C3Ta2V in P-3m1, no. 164; PBEsol (remark: without LO-TO splitting); highest Γ-point phonon frequency: 679 cm^-1
SrPdF6 in Fm-3m, +3% biaxial strain in the (001) plane; HSEsol (remark: without LO-TO splitting); highest Γ-point phonon frequency: 637 cm^-1
H6K2Sn in P-3m1, no. 164; LDA (remark: without LO-TO splitting); highest Γ-point phonon frequency: 1561 cm^-1
CsOSbSr2 in P4/mmm, no. 123; PBEsol (remark: without LO-TO splitting); highest Γ-point phonon frequency: 316 cm^-1
Cu4S6SiSn in Cm, no. 8, -3.6% isotropic strain within the (001) plane; PET-OMat-S (machine-learned potential) (remark: without LO-TO splitting); highest Γ-point phonon frequency: 528 cm^-1
Al2BiSb in I-42d, no. 122; r2SCAN (remark: without LO-TO splitting); highest Γ-point phonon frequency: 332 cm^-1
A15 IrMo3; r2SCAN (remark: without LO-TO splitting); highest Γ-point phonon frequency: 270 cm^-1
PdPtSn4 in P4/mmm, no. 123; MACE-MPA-0 (machine-learned potential) (remark: without LO-TO splitting); highest Γ-point phonon frequency: 145 cm^-1
AuGaMgY in F-43m, no. 216, +1% axial strain in the [110] direction; PBEsol (remark: without LO-TO splitting); highest Γ-point phonon frequency: 217 cm^-1
Cd2CuInSe4 in Cm, no. 8, +2% isotropic strain within the (010) plane; PBEsol (remark: without LO-TO splitting); highest Γ-point phonon frequency: 197 cm^-1
CdN2 in P6/mmm, no. 191; r2SCAN (remark: without LO-TO splitting); highest Γ-point phonon frequency: 2375 cm^-1
Mg3Se4Sn in P4/mmm, no. 123; r2SCAN (remark: without LO-TO splitting); highest Γ-point phonon frequency: 260 cm^-1
Br2Sn in C2/m, no. 12, -0.75% axial strain in the [100] direction; LDA (remark: without LO-TO splitting); highest Γ-point phonon frequency: 160 cm^-1
MoTaTiW in Pmmm, no. 47; EAM (force field) (remark: without LO-TO splitting); highest Γ-point phonon frequency: 279 cm^-1
LiCu3 in Pm-3m, +1.2% shear strain between [110] and [001]; r2SCAN (remark: without LO-TO splitting); highest Γ-point phonon frequency: 435 cm^-1
Ga3VO7 in R3m, +2% biaxial strain in the (11-20) plane; PBEsol (remark: without LO-TO splitting); highest Γ-point phonon frequency: 985 cm^-1
Cu3Au-type Ir3Ti, +2% isotropic strain within the (001) plane; LDA (remark: without LO-TO splitting); highest Γ-point phonon frequency: 214 cm^-1
Hg4Se5TeZn2 in P3m1, no. 156, +2% isotropic strain within the (10-10) plane; PBEsol (remark: without LO-TO splitting); highest Γ-point phonon frequency: 208 cm^-1
Li2STe3Tl2 in C2, no. 5, -1% isotropic strain within the (001) plane; r2SCAN (remark: without LO-TO splitting); highest Γ-point phonon frequency: 380 cm^-1
AlBiHNa in P63mc, no. 186; r2SCAN (remark: without LO-TO splitting); highest Γ-point phonon frequency: 1667 cm^-1
Al4RuSc5 in P4/mmm, no. 123; PET-MAD-S 1.6 (machine-learned potential) (remark: without LO-TO splitting); highest Γ-point phonon frequency: 316 cm^-1
Al2AsIn3Sb4 in R3m, no. 160, +1% isotropic strain within the (10-10) plane; r2SCAN (remark: without LO-TO splitting); highest Γ-point phonon frequency: 345 cm^-1
pyrochlore Lu2Ti2O7 in Fd-3m; r2SCAN (remark: without LO-TO splitting); highest Γ-point phonon frequency: 802 cm^-1
As2GeSnTe4Ti4 in I-42m, no. 121, under 6 GPa; rVV10 (remark: without LO-TO splitting); highest Γ-point phonon frequency: 274 cm^-1
3R-NbSe2, uniaxial [11-20] strain of -1.5%, laterally clamped; rVV10 (remark: without LO-TO splitting); highest Γ-point phonon frequency: 269 cm^-1
CdHg2MgTe4 in Cm, no. 8; MACE-MPA-0 (machine-learned potential) (remark: without LO-TO splitting); highest Γ-point phonon frequency: 223 cm^-1
CoMoRu4 in R3, no. 146; r2SCAN (remark: without LO-TO splitting); highest Γ-point phonon frequency: 243 cm^-1
AlNiZr in P63/mmc, no. 194; PBEsol (remark: without LO-TO splitting); highest Γ-point phonon frequency: 359 cm^-1
MgZrRu4 in F-43m, +3% biaxial strain in the (001) plane, other dimensions held; r2SCAN (remark: without LO-TO splitting); highest Γ-point phonon frequency: 267 cm^-1
CsLiSe in P-6m2, no. 187; PBEsol (remark: without LO-TO splitting); highest Γ-point phonon frequency: 333 cm^-1
BiIn in P4/nmm, no. 129, sheared by +0.75% between the [100] and [001] axes; PET-OMat-S (machine-learned potential) (remark: without LO-TO splitting); highest Γ-point phonon frequency: 129 cm^-1
AlMoTaTi3 in I4/mmm, no. 139; EAM (force field) (remark: doubtful: it relaxed to a cell whose proportions differ from the given one's by over 8%; without LO-TO splitting); highest Γ-point phonon frequency: 275 cm^-1